Relaxed structures from a DFT study of the etch step (*O)2SiF2 + HCl(g) → (*O)SiClF2 + *OH (HCl breaking the Si-O back bond; once the site has reacted with 2 HF) on bare α-quartz SiO2(0001), closed by siloxane bridges

They can include metastable forms, forms that only their symmetry keeps from distorting, and reference structures, such as a clean host or a free molecule. Many lattices were held, and may come from another functional. Learned potentials proposed many of the starting structures, and made any amorphous part.

A slab (1 Cl, 2 F, 17 H, 77 O and 35 Si atoms), relaxed in r2SCAN+rVV10 with the first 56 atoms held:
132
Lattice="12.8783 0 0 -6.4392 11.153 0 0 0 25" pbc="T T F"
O 4.898 0.035 6
H 0.004 0.703 6.009
O 0.299 1.628 6
H 8.283 2.296 6.009
O 8.578 3.221 6
H 3.683 3.89 6.009
O 3.978 4.815 6
H -0.916 5.483 6.009
O -0.621 6.408 6
H 7.363 7.076 6.009
O 7.658 8.001 6
H 2.764 8.669 6.009
O 3.058 9.595 6
H -1.836 10.263 6.009
H 6.634 0.006 6.192
H 2.035 1.599 6.192
H 10.314 3.192 6.192
H 5.714 4.786 6.192
H 1.115 6.379 6.192
H -3.484 7.972 6.192
H 4.794 9.565 6.192
O 7.541 0.274 6.441
O 2.942 1.867 6.441
O -1.658 3.46 6.441
O 6.621 5.053 6.441
O 2.022 6.647 6.441
O -2.578 8.24 6.441
O 5.701 9.833 6.441
Si 4.106 0.968 7.098
Si -0.493 2.562 7.098
Si 7.786 4.155 7.098
Si 3.187 5.748 7.098
Si -1.413 7.341 7.098
Si 6.866 8.935 7.098
Si 2.267 10.528 7.098
O 9.677 0.513 7.697
O 5.077 2.107 7.697
O 0.478 3.7 7.697
O 8.757 5.293 7.697
O 4.157 6.887 7.697
O -0.442 8.48 7.697
O -5.042 10.073 7.697
O -0.869 1.538 8.291
O 7.41 3.131 8.291
O 2.81 4.724 8.291
O -1.789 6.317 8.291
O 6.49 7.911 8.291
O 1.891 9.504 8.291
O -2.709 11.097 8.291
Si 10.744 0.739 8.89
Si 6.144 2.333 8.89
Si 1.545 3.926 8.89
Si -3.054 5.519 8.89
Si 5.225 7.113 8.89
Si 0.625 8.706 8.89
Si -3.974 10.299 8.89
O 10.179 4.057 9.43
O 1.088 7.269 9.442
O -3.56 8.85 9.448
O 6.545 0.88 9.456
O 1.904 2.478 9.514
O 5.647 5.67 9.473
O 4.724 10.455 9.478
O 10.102 1.57 10.123
O 5.525 3.161 10.118
O 0.982 4.788 10.121
O -3.625 6.36 10.137
O 4.632 7.952 10.127
O 0.042 9.54 10.136
O -4.562 11.131 10.145
Si 10.307 3.071 10.686
Si 5.577 4.655 10.718
Si 0.979 6.286 10.707
Si -3.626 7.862 10.715
Si 4.64 9.444 10.73
Si 0.046 11.041 10.721
Si 1.897 1.462 10.76
H -0.46 2.55 11.321
O -1.093 3.302 11.274
O -0.36 6.452 11.601
O 7.746 0.261 11.666
O 3.128 1.812 11.732
O 4.289 4.784 11.691
O 6.871 4.902 11.656
O 2.211 6.58 11.711
O 7.941 7.971 11.662
O -2.382 8.229 11.679
O 3.336 9.536 11.689
O 5.894 9.785 11.694
O -1.252 11.14 11.689
O 0.588 1.543 11.766
O 9.289 3.384 11.894
H -0.67 4.057 12.595
Si -0.404 6.115 13.207
Si 7.899 0.328 13.282
Si 4.273 4.604 13.314
Si 7.033 5.018 13.27
Si 2.32 6.635 13.333
Si 7.924 7.769 13.283
Si -2.231 8.254 13.295
Si 3.292 9.37 13.315
Si 6.037 9.818 13.313
Si -1.264 10.969 13.315
Si 0.554 1.381 13.42
Si 3.289 1.883 13.351
O -0.302 4.529 13.387
Si 9.043 3.028 13.457
O 8.048 6.205 13.633
O 8.996 1.431 13.66
O 4.324 3.044 13.714
O 3.318 7.823 13.741
O -1.195 9.408 13.71
O -5.778 10.955 13.715
O -1.737 6.801 13.808
O 6.562 8.393 13.846
O 1.951 10.056 13.846
O 3.828 0.467 13.888
O 6.447 0.601 13.927
O 7.614 3.641 13.853
O 2.936 5.257 13.893
O 5.588 5.308 13.923
O 0.847 6.834 13.946
O -3.685 8.522 13.939
O -0.799 1.936 14.035
O 1.839 2.142 14.01
O 4.586 10.098 13.952
O 10.164 3.62 14.449
Si -1.522 2.82 15.179
H -2.763 6.112 15.581
F -0.56 3.755 15.979
F 10.755 1.817 16.228
Cl -3.186 6.01 16.789

A slab (1 Cl, 2 F, 17 H, 77 O and 35 Si atoms), relaxed in r2SCAN+rVV10 with the first 56 atoms held:
132
Lattice="12.8783 0 0 -6.4392 11.153 0 0 0 25" pbc="T T F"
O 4.898 0.035 6
H 0.004 0.703 6.009
O 0.299 1.628 6
H 8.283 2.296 6.009
O 8.578 3.221 6
H 3.683 3.89 6.009
O 3.978 4.815 6
H -0.916 5.483 6.009
O -0.621 6.408 6
H 7.363 7.076 6.009
O 7.658 8.001 6
H 2.764 8.669 6.009
O 3.058 9.595 6
H -1.836 10.263 6.009
H 6.634 0.006 6.192
H 2.035 1.599 6.192
H 10.314 3.192 6.192
H 5.714 4.786 6.192
H 1.115 6.379 6.192
H -3.484 7.972 6.192
H 4.794 9.565 6.192
O 7.541 0.274 6.441
O 2.942 1.867 6.441
O -1.658 3.46 6.441
O 6.621 5.053 6.441
O 2.022 6.647 6.441
O -2.578 8.24 6.441
O 5.701 9.833 6.441
Si 4.106 0.968 7.098
Si -0.493 2.562 7.098
Si 7.786 4.155 7.098
Si 3.187 5.748 7.098
Si -1.413 7.341 7.098
Si 6.866 8.935 7.098
Si 2.267 10.528 7.098
O 9.677 0.513 7.697
O 5.077 2.107 7.697
O 0.478 3.7 7.697
O 8.757 5.293 7.697
O 4.157 6.887 7.697
O -0.442 8.48 7.697
O -5.042 10.073 7.697
O -0.869 1.538 8.291
O 7.41 3.131 8.291
O 2.81 4.724 8.291
O -1.789 6.317 8.291
O 6.49 7.911 8.291
O 1.891 9.504 8.291
O -2.709 11.097 8.291
Si 10.744 0.739 8.89
Si 6.144 2.333 8.89
Si 1.545 3.926 8.89
Si -3.054 5.519 8.89
Si 5.225 7.113 8.89
Si 0.625 8.706 8.89
Si -3.974 10.299 8.89
O 10.225 4.054 9.403
O 6.542 0.88 9.457
O 1.931 2.48 9.495
O 5.632 5.662 9.455
O 1.026 7.252 9.457
O -3.555 8.861 9.477
O 4.727 10.444 9.452
O 10.136 1.575 10.127
O 5.546 3.166 10.13
O 0.964 4.76 10.134
O -3.621 6.356 10.14
O 4.606 7.942 10.119
O 0.048 9.544 10.137
O -4.595 11.142 10.131
Si 1.864 1.475 10.747
Si 10.244 3.09 10.691
Si 5.556 4.666 10.714
Si 0.957 6.263 10.725
Si -3.603 7.854 10.731
Si 4.638 9.44 10.703
Si 0.052 11.044 10.725
H -0.49 2.957 11.384
O -1.331 3.4 11.57
O 5.917 9.729 11.647
O 7.753 0.26 11.667
O 0.542 1.661 11.725
O 3.103 1.779 11.731
O 9.037 3.348 11.73
O 4.255 4.774 11.676
O 6.819 5.004 11.665
O -0.349 6.346 11.673
O 2.216 6.615 11.681
O 7.973 7.947 11.692
O -2.351 8.201 11.693
O 3.35 9.584 11.673
O -1.244 11.143 11.698
Si 7.924 0.37 13.278
Si 3.27 1.878 13.345
Si 8.959 3.087 13.331
Si 4.224 4.619 13.301
Si 6.966 5.051 13.278
Si -0.36 6.11 13.295
Si 2.34 6.703 13.3
Si 7.948 7.764 13.311
Si -2.201 8.241 13.311
Si 3.336 9.424 13.298
Si 6.086 9.825 13.255
Si -1.249 10.979 13.324
Si 0.535 1.411 13.36
O 9.005 1.507 13.614
H -0.922 4.01 13.583
O -5.718 10.973 13.567
O 4.28 3.064 13.709
O -0.158 4.59 13.737
O 8.018 6.199 13.697
O 3.369 7.869 13.7
O -1.182 9.415 13.718
O 7.524 3.647 13.818
O -1.719 6.793 13.845
O 3.846 0.484 13.902
O 6.468 0.61 13.931
O 2.9 5.304 13.87
O 5.524 5.34 13.93
O 0.88 6.956 13.919
O 6.595 8.421 13.857
O 2.019 10.122 13.869
O 4.648 10.147 13.912
O 1.816 2.149 13.992
O -3.655 8.506 13.959
O -0.798 1.875 14.141
O 10.125 3.829 14.182
H 9.939 4.731 14.472
Si 11.777 1.774 15.738
F 10.268 1.467 16.013
F -0.271 0.552 16.29
Cl -0.556 3.413 16.748

A slab (1 Cl, 2 F, 17 H, 77 O and 35 Si atoms), relaxed in r2SCAN+rVV10 with the first 56 atoms held:
132
Lattice="12.8783 0 0 -6.4392 11.153 0 0 0 25" pbc="T T F"
O 4.898 0.035 6
H 0.004 0.703 6.009
O 0.299 1.628 6
H 8.283 2.296 6.009
O 8.578 3.221 6
H 3.683 3.89 6.009
O 3.978 4.815 6
H -0.916 5.483 6.009
O -0.621 6.408 6
H 7.363 7.076 6.009
O 7.658 8.001 6
H 2.764 8.669 6.009
O 3.058 9.595 6
H -1.836 10.263 6.009
H 6.634 0.006 6.192
H 2.035 1.599 6.192
H 10.314 3.192 6.192
H 5.714 4.786 6.192
H 1.115 6.379 6.192
H -3.484 7.972 6.192
H 4.794 9.565 6.192
O 7.541 0.274 6.441
O 2.942 1.867 6.441
O -1.658 3.46 6.441
O 6.621 5.053 6.441
O 2.022 6.647 6.441
O -2.578 8.24 6.441
O 5.701 9.833 6.441
Si 4.106 0.968 7.098
Si -0.493 2.562 7.098
Si 7.786 4.155 7.098
Si 3.187 5.748 7.098
Si -1.413 7.341 7.098
Si 6.866 8.935 7.098
Si 2.267 10.528 7.098
O 9.677 0.513 7.697
O 5.077 2.107 7.697
O 0.478 3.7 7.697
O 8.757 5.293 7.697
O 4.157 6.887 7.697
O -0.442 8.48 7.697
O -5.042 10.073 7.697
O -0.869 1.538 8.291
O 7.41 3.131 8.291
O 2.81 4.724 8.291
O -1.789 6.317 8.291
O 6.49 7.911 8.291
O 1.891 9.504 8.291
O -2.709 11.097 8.291
Si 10.744 0.739 8.89
Si 6.144 2.333 8.89
Si 1.545 3.926 8.89
Si -3.054 5.519 8.89
Si 5.225 7.113 8.89
Si 0.625 8.706 8.89
Si -3.974 10.299 8.89
O 10.175 4.057 9.432
O 1.085 7.269 9.444
O -3.559 8.851 9.449
O 6.544 0.881 9.458
O 1.904 2.475 9.509
O 5.65 5.671 9.471
O 4.723 10.454 9.478
O 10.105 1.571 10.125
O 5.524 3.163 10.117
O 0.988 4.787 10.123
O -3.62 6.362 10.138
O 4.63 7.951 10.127
O 0.041 9.541 10.136
O -4.563 11.129 10.144
Si 10.314 3.072 10.689
Si 5.579 4.656 10.716
Si 0.977 6.285 10.709
Si -3.622 7.864 10.718
Si 4.639 9.443 10.73
Si 0.045 11.041 10.722
Si 1.897 1.461 10.755
H -0.452 2.554 11.316
O -1.083 3.307 11.267
O -0.36 6.442 11.604
O 7.744 0.261 11.668
O 3.132 1.812 11.722
O 4.29 4.789 11.689
O 6.873 4.901 11.655
O 2.211 6.584 11.712
O 7.941 7.968 11.661
O -2.383 8.236 11.683
O 3.336 9.537 11.689
O 5.894 9.783 11.692
O -1.253 11.139 11.691
O 0.588 1.538 11.76
O 9.307 3.389 11.907
H -0.669 4.057 12.603
Si -0.414 6.117 13.214
Si 7.895 0.329 13.283
Si 3.288 1.889 13.341
Si 4.273 4.607 13.311
Si 7.034 5.02 13.268
Si 2.318 6.637 13.333
Si 7.925 7.77 13.283
Si -2.234 8.254 13.303
Si 3.292 9.372 13.314
Si 6.039 9.818 13.31
Si -1.27 10.972 13.318
Si 0.557 1.378 13.414
O -0.313 4.528 13.401
Si 9.045 3.029 13.466
O 8.044 6.208 13.639
O 8.993 1.432 13.662
O 4.324 3.048 13.712
O 3.315 7.826 13.743
O -1.203 9.414 13.72
O -5.772 10.953 13.707
O -1.736 6.808 13.809
O 6.56 8.392 13.844
O 1.952 10.059 13.848
O 3.823 0.476 13.887
O 6.444 0.604 13.929
O 7.613 3.644 13.853
O 2.937 5.259 13.894
O 5.588 5.308 13.923
O 0.847 6.829 13.949
O -3.691 8.532 13.938
O 4.588 10.101 13.949
O -0.802 1.932 14.021
O 1.835 2.165 13.984
O 10.154 3.608 14.481
Si -1.525 2.793 15.176
F -0.565 3.727 15.995
F 10.758 1.789 16.228
H 1.136 2.437 17.038
Cl 1.258 1.162 17.07

A slab (1 Cl, 2 F, 17 H, 77 O and 35 Si atoms), relaxed in r2SCAN+rVV10 with the first 56 atoms held:
132
Lattice="12.8783 0 0 -6.4392 11.153 0 0 0 25" pbc="T T F"
O 4.898 0.035 6
H 0.004 0.703 6.009
O 0.299 1.628 6
H 8.283 2.296 6.009
O 8.578 3.221 6
H 3.683 3.89 6.009
O 3.978 4.815 6
H -0.916 5.483 6.009
O -0.621 6.408 6
H 7.363 7.076 6.009
O 7.658 8.001 6
H 2.764 8.669 6.009
O 3.058 9.595 6
H -1.836 10.263 6.009
H 6.634 0.006 6.192
H 2.035 1.599 6.192
H 10.314 3.192 6.192
H 5.714 4.786 6.192
H 1.115 6.379 6.192
H -3.484 7.972 6.192
H 4.794 9.565 6.192
O 7.541 0.274 6.441
O 2.942 1.867 6.441
O -1.658 3.46 6.441
O 6.621 5.053 6.441
O 2.022 6.647 6.441
O -2.578 8.24 6.441
O 5.701 9.833 6.441
Si 4.106 0.968 7.098
Si -0.493 2.562 7.098
Si 7.786 4.155 7.098
Si 3.187 5.748 7.098
Si -1.413 7.341 7.098
Si 6.866 8.935 7.098
Si 2.267 10.528 7.098
O 9.677 0.513 7.697
O 5.077 2.107 7.697
O 0.478 3.7 7.697
O 8.757 5.293 7.697
O 4.157 6.887 7.697
O -0.442 8.48 7.697
O -5.042 10.073 7.697
O -0.869 1.538 8.291
O 7.41 3.131 8.291
O 2.81 4.724 8.291
O -1.789 6.317 8.291
O 6.49 7.911 8.291
O 1.891 9.504 8.291
O -2.709 11.097 8.291
Si 10.744 0.739 8.89
Si 6.144 2.333 8.89
Si 1.545 3.926 8.89
Si -3.054 5.519 8.89
Si 5.225 7.113 8.89
Si 0.625 8.706 8.89
Si -3.974 10.299 8.89
O 10.18 4.049 9.409
O 4.732 10.443 9.446
O 6.534 0.878 9.461
O 1.932 2.476 9.487
O 5.637 5.667 9.469
O 1.032 7.254 9.453
O -3.543 8.865 9.476
O 10.158 1.578 10.142
O 5.531 3.163 10.123
O 0.989 4.763 10.138
O -3.634 6.361 10.132
O 4.62 7.948 10.124
O 0.038 9.539 10.136
O -4.586 11.138 10.134
Si 1.87 1.473 10.741
Si 10.3 3.097 10.703
Si 5.563 4.658 10.718
Si 0.974 6.262 10.717
Si -3.609 7.854 10.727
Si 4.648 9.448 10.705
Si 0.031 11.038 10.724
H -0.443 2.904 11.413
O -1.226 3.47 11.457
O 7.726 0.251 11.674
O 0.551 1.633 11.718
O 3.103 1.796 11.728
O 4.263 4.775 11.684
O 6.836 4.947 11.669
O -0.333 6.338 11.669
O 2.233 6.619 11.671
O 7.968 7.975 11.684
O -2.349 8.168 11.693
O 3.351 9.593 11.664
O 5.916 9.758 11.66
O -1.27 11.128 11.694
O 9.146 3.354 11.812
Si 7.887 0.327 13.287
Si 3.257 1.883 13.343
Si 4.238 4.615 13.307
Si 6.995 5.033 13.283
Si -0.315 6.125 13.283
Si 2.37 6.722 13.284
Si 7.938 7.771 13.303
Si -2.202 8.213 13.309
Si 3.338 9.426 13.288
Si 6.075 9.844 13.272
Si -1.284 10.961 13.32
Si 0.52 1.42 13.357
Si 8.993 3.041 13.389
O -5.734 10.992 13.616
O 8.965 1.451 13.651
O 4.269 3.061 13.725
O -0.029 4.583 13.676
O 8.016 6.209 13.665
O 3.416 7.867 13.678
O -1.201 9.4 13.718
O -1.683 6.769 13.844
O 3.813 0.478 13.894
O 6.434 0.579 13.939
O 7.578 3.651 13.85
O 2.906 5.311 13.869
O 5.546 5.317 13.931
O 0.912 7.001 13.908
O 6.594 8.438 13.859
O 1.988 10.07 13.851
O 4.632 10.16 13.916
O -0.83 1.89 14.04
O 1.799 2.182 13.983
O -3.65 8.48 13.962
O 10.158 3.641 14.34
H 0.629 4.472 14.374
Si 11.239 2.75 15.13
H -2.813 6.038 15.553
F -0.681 3.611 16.029
F 10.529 1.757 16.117
Cl -3.18 5.964 16.781

A slab (1 Cl, 2 F, 17 H, 77 O and 35 Si atoms), relaxed in r2SCAN+rVV10 with the first 56 atoms held:
132
Lattice="12.8783 0 0 -6.4392 11.153 0 0 0 25" pbc="T T F"
O 4.898 0.035 6
H 0.004 0.703 6.009
O 0.299 1.628 6
H 8.283 2.296 6.009
O 8.578 3.221 6
H 3.683 3.89 6.009
O 3.978 4.815 6
H -0.916 5.483 6.009
O -0.621 6.408 6
H 7.363 7.076 6.009
O 7.658 8.001 6
H 2.764 8.669 6.009
O 3.058 9.595 6
H -1.836 10.263 6.009
H 6.634 0.006 6.192
H 2.035 1.599 6.192
H 10.314 3.192 6.192
H 5.714 4.786 6.192
H 1.115 6.379 6.192
H -3.484 7.972 6.192
H 4.794 9.565 6.192
O 7.541 0.274 6.441
O 2.942 1.867 6.441
O -1.658 3.46 6.441
O 6.621 5.053 6.441
O 2.022 6.647 6.441
O -2.578 8.24 6.441
O 5.701 9.833 6.441
Si 4.106 0.968 7.098
Si -0.493 2.562 7.098
Si 7.786 4.155 7.098
Si 3.187 5.748 7.098
Si -1.413 7.341 7.098
Si 6.866 8.935 7.098
Si 2.267 10.528 7.098
O 9.677 0.513 7.697
O 5.077 2.107 7.697
O 0.478 3.7 7.697
O 8.757 5.293 7.697
O 4.157 6.887 7.697
O -0.442 8.48 7.697
O -5.042 10.073 7.697
O -0.869 1.538 8.291
O 7.41 3.131 8.291
O 2.81 4.724 8.291
O -1.789 6.317 8.291
O 6.49 7.911 8.291
O 1.891 9.504 8.291
O -2.709 11.097 8.291
Si 10.744 0.739 8.89
Si 6.144 2.333 8.89
Si 1.545 3.926 8.89
Si -3.054 5.519 8.89
Si 5.225 7.113 8.89
Si 0.625 8.706 8.89
Si -3.974 10.299 8.89
O 10.179 4.057 9.43
O 1.089 7.27 9.441
O -3.559 8.851 9.449
O 6.545 0.88 9.457
O 1.905 2.478 9.516
O 5.647 5.67 9.473
O 4.726 10.456 9.48
O 10.099 1.57 10.121
O 5.523 3.161 10.116
O 0.984 4.789 10.121
O -3.623 6.361 10.137
O 4.633 7.953 10.127
O 0.042 9.54 10.136
O -4.562 11.132 10.145
Si 10.309 3.07 10.684
Si 5.576 4.654 10.717
Si 0.981 6.287 10.706
Si -3.625 7.862 10.716
Si 4.642 9.444 10.732
Si 0.047 11.041 10.722
Si 1.897 1.461 10.762
H -0.459 2.543 11.321
O -1.087 3.299 11.264
O -0.359 6.453 11.599
O 7.747 0.26 11.667
O 3.128 1.81 11.735
O 4.288 4.782 11.691
O 6.872 4.899 11.653
O 2.212 6.581 11.711
O 7.942 7.973 11.663
O -2.38 8.229 11.68
O 3.338 9.537 11.689
O 5.896 9.783 11.697
O -1.251 11.139 11.691
O 0.589 1.541 11.769
O 9.297 3.386 11.897
H -0.669 4.056 12.587
Si -0.404 6.114 13.204
Si 7.9 0.328 13.283
Si 4.274 4.603 13.314
Si 7.034 5.016 13.267
Si 2.322 6.634 13.333
Si 7.926 7.768 13.284
Si -2.23 8.254 13.296
Si 3.293 9.369 13.315
Si 6.038 9.816 13.315
Si -1.262 10.969 13.317
Si 0.555 1.379 13.423
Si 3.289 1.882 13.354
O -0.305 4.527 13.382
Si 9.045 3.027 13.459
O 8.051 6.203 13.628
O 8.998 1.43 13.66
O 4.324 3.044 13.716
O 3.317 7.823 13.742
O -1.194 9.407 13.712
O -5.778 10.953 13.718
O -1.735 6.8 13.807
O 6.564 8.391 13.848
O 1.952 10.056 13.847
O 3.831 0.467 13.891
O 6.449 0.601 13.929
O 7.614 3.64 13.851
O 2.937 5.256 13.892
O 5.589 5.307 13.92
O 0.848 6.829 13.945
O -3.684 8.522 13.939
O -0.799 1.936 14.037
O 1.839 2.141 14.013
O 4.587 10.097 13.953
O 10.163 3.619 14.455
Si -1.521 2.819 15.181
H -2.758 6.112 15.558
F -0.558 3.758 15.977
F 10.76 1.817 16.233
Cl -3.234 6.07 16.75

A slab (1 Cl, 2 F, 17 H, 77 O and 35 Si atoms), relaxed in r2SCAN+rVV10 with the first 56 atoms held:
132
Lattice="12.8783 0 0 -6.4392 11.153 0 0 0 25" pbc="T T F"
O 4.898 0.035 6
H 0.004 0.703 6.009
O 0.299 1.628 6
H 8.283 2.296 6.009
O 8.578 3.221 6
H 3.683 3.89 6.009
O 3.978 4.815 6
H -0.916 5.483 6.009
O -0.621 6.408 6
H 7.363 7.076 6.009
O 7.658 8.001 6
H 2.764 8.669 6.009
O 3.058 9.595 6
H -1.836 10.263 6.009
H 6.634 0.006 6.192
H 2.035 1.599 6.192
H 10.314 3.192 6.192
H 5.714 4.786 6.192
H 1.115 6.379 6.192
H -3.484 7.972 6.192
H 4.794 9.565 6.192
O 7.541 0.274 6.441
O 2.942 1.867 6.441
O -1.658 3.46 6.441
O 6.621 5.053 6.441
O 2.022 6.647 6.441
O -2.578 8.24 6.441
O 5.701 9.833 6.441
Si 4.106 0.968 7.098
Si -0.493 2.562 7.098
Si 7.786 4.155 7.098
Si 3.187 5.748 7.098
Si -1.413 7.341 7.098
Si 6.866 8.935 7.098
Si 2.267 10.528 7.098
O 9.677 0.513 7.697
O 5.077 2.107 7.697
O 0.478 3.7 7.697
O 8.757 5.293 7.697
O 4.157 6.887 7.697
O -0.442 8.48 7.697
O -5.042 10.073 7.697
O -0.869 1.538 8.291
O 7.41 3.131 8.291
O 2.81 4.724 8.291
O -1.789 6.317 8.291
O 6.49 7.911 8.291
O 1.891 9.504 8.291
O -2.709 11.097 8.291
Si 10.744 0.739 8.89
Si 6.144 2.333 8.89
Si 1.545 3.926 8.89
Si -3.054 5.519 8.89
Si 5.225 7.113 8.89
Si 0.625 8.706 8.89
Si -3.974 10.299 8.89
O 1.089 7.27 9.438
O -3.555 8.85 9.441
O 6.55 0.884 9.465
O 1.908 2.473 9.504
O 10.134 4.059 9.458
O 5.642 5.666 9.463
O 4.713 10.453 9.486
O 10.099 1.569 10.127
O 5.507 3.157 10.109
O 1.012 4.796 10.126
O -3.622 6.369 10.134
O 4.636 7.95 10.131
O 0.072 9.548 10.148
O -4.554 11.123 10.145
Si 10.356 3.061 10.691
Si 5.569 4.649 10.704
Si 0.982 6.292 10.706
Si -3.631 7.869 10.713
Si 4.625 9.441 10.738
Si 0.064 11.051 10.737
Si 1.907 1.457 10.75
O -0.985 3.296 11.104
H -0.412 2.508 11.271
O 6.878 4.884 11.625
O -0.367 6.451 11.588
O 7.749 0.312 11.692
O 0.601 1.511 11.745
O 3.138 1.812 11.72
O 4.286 4.783 11.684
O 2.2 6.588 11.724
O 7.928 7.983 11.65
O -2.394 8.242 11.685
O 3.313 9.513 11.691
O 5.867 9.794 11.713
O -1.24 11.128 11.7
O 9.464 3.371 11.999
H -0.651 4.085 12.41
Si 7.031 5.003 13.237
Si -0.45 6.097 13.188
Si 7.887 0.353 13.314
Si 3.268 1.877 13.341
O -0.41 4.493 13.293
Si 4.27 4.591 13.305
Si 2.294 6.612 13.346
Si 7.904 7.771 13.27
Si -2.252 8.251 13.303
Si 3.252 9.357 13.318
Si 5.999 9.823 13.334
Si -1.276 10.964 13.326
Si 0.507 1.398 13.407
Si 9.071 3.023 13.53
O 8.03 6.202 13.603
O 4.31 3.033 13.712
O -1.217 9.403 13.732
O 8.987 1.435 13.752
O 7.596 3.613 13.803
O -1.765 6.792 13.796
O 3.259 7.818 13.773
O 6.547 8.396 13.846
O 1.915 10.058 13.842
O -5.855 10.982 13.76
O 3.807 0.461 13.881
O 6.426 0.604 13.95
O -0.87 2 13.937
O 2.935 5.242 13.892
O 5.59 5.292 13.905
O -3.71 8.52 13.939
O 1.813 2.146 13.984
H -0.862 2.977 14.014
O 0.814 6.756 13.958
O 4.543 10.072 13.969
O 10.051 3.73 14.593
Si 10.313 4.203 16.1
F -1.135 4.851 16.147
Cl 8.948 5.514 16.757
F 10.325 2.954 17.05

A slab (1 Cl, 2 F, 17 H, 77 O and 35 Si atoms), relaxed in r2SCAN+rVV10 with the first 56 atoms held:
132
Lattice="12.8783 0 0 -6.4392 11.153 0 0 0 25" pbc="T T F"
O 4.898 0.035 6
H 0.004 0.703 6.009
O 0.299 1.628 6
H 8.283 2.296 6.009
O 8.578 3.221 6
H 3.683 3.89 6.009
O 3.978 4.815 6
H -0.916 5.483 6.009
O -0.621 6.408 6
H 7.363 7.076 6.009
O 7.658 8.001 6
H 2.764 8.669 6.009
O 3.058 9.595 6
H -1.836 10.263 6.009
H 6.634 0.006 6.192
H 2.035 1.599 6.192
H 10.314 3.192 6.192
H 5.714 4.786 6.192
H 1.115 6.379 6.192
H -3.484 7.972 6.192
H 4.794 9.565 6.192
O 7.541 0.274 6.441
O 2.942 1.867 6.441
O -1.658 3.46 6.441
O 6.621 5.053 6.441
O 2.022 6.647 6.441
O -2.578 8.24 6.441
O 5.701 9.833 6.441
Si 4.106 0.968 7.098
Si -0.493 2.562 7.098
Si 7.786 4.155 7.098
Si 3.187 5.748 7.098
Si -1.413 7.341 7.098
Si 6.866 8.935 7.098
Si 2.267 10.528 7.098
O 9.677 0.513 7.697
O 5.077 2.107 7.697
O 0.478 3.7 7.697
O 8.757 5.293 7.697
O 4.157 6.887 7.697
O -0.442 8.48 7.697
O -5.042 10.073 7.697
O -0.869 1.538 8.291
O 7.41 3.131 8.291
O 2.81 4.724 8.291
O -1.789 6.317 8.291
O 6.49 7.911 8.291
O 1.891 9.504 8.291
O -2.709 11.097 8.291
Si 10.744 0.739 8.89
Si 6.144 2.333 8.89
Si 1.545 3.926 8.89
Si -3.054 5.519 8.89
Si 5.225 7.113 8.89
Si 0.625 8.706 8.89
Si -3.974 10.299 8.89
O 10.189 4.053 9.429
O 6.55 0.883 9.462
O 1.927 2.479 9.473
O 5.626 5.666 9.473
O 1.023 7.25 9.457
O -3.57 8.844 9.45
O 4.702 10.44 9.457
O 10.179 1.594 10.147
O 5.518 3.16 10.116
O 0.925 4.764 10.128
O -3.627 6.355 10.137
O 4.601 7.945 10.118
O -4.56 11.125 10.132
O 0.077 9.553 10.152
Si 1.85 1.464 10.723
Si 10.353 3.101 10.721
Si 5.546 4.651 10.719
Si 0.936 6.281 10.733
Si -3.639 7.857 10.719
Si 4.605 9.44 10.713
Si 0.045 11.059 10.739
H -0.417 3.889 10.876
O -1.129 3.5 11.408
O 0.512 1.527 11.626
O 7.718 0.326 11.709
O 3.071 1.835 11.709
O 4.25 4.761 11.689
O 6.834 4.929 11.656
O -0.383 6.339 11.663
O 2.189 6.589 11.695
O 7.922 7.945 11.664
O -2.396 8.225 11.683
O 3.294 9.566 11.663
O 5.858 9.749 11.683
O -1.273 11.15 11.684
O 9.294 3.304 11.924
Si 0.408 1.385 13.24
H -0.753 3.938 13.206
Si 7.842 0.361 13.331
Si 3.151 1.894 13.332
Si 4.201 4.596 13.315
Si 6.97 5.014 13.271
Si -0.424 6.118 13.299
Si 2.296 6.678 13.32
Si 7.886 7.76 13.287
Si -2.266 8.264 13.304
Si 3.253 9.404 13.289
Si 6 9.82 13.296
Si -1.338 11.001 13.312
Si 8.994 3.03 13.48
O -1.057 1.891 13.668
O 4.181 3.048 13.749
O -0.246 4.588 13.721
O 7.979 6.198 13.669
O 3.312 7.855 13.703
O -1.261 9.444 13.722
O -5.845 10.984 13.677
O 8.931 1.45 13.795
O 7.529 3.613 13.813
O -1.765 6.828 13.828
O 6.528 8.402 13.848
O 1.912 10.074 13.847
O 3.735 0.487 13.86
O 1.666 2.156 13.914
O 2.884 5.296 13.887
O 5.524 5.283 13.928
O 0.833 6.932 13.93
O -3.729 8.521 13.936
O 4.549 10.119 13.939
O 6.376 0.616 13.952
H 11.501 1.623 14.539
O 10.026 3.776 14.476
Si 10.287 4.015 16.037
F -1.643 5.232 16.284
F 8.932 4.307 16.775
Cl 11.113 2.358 16.858
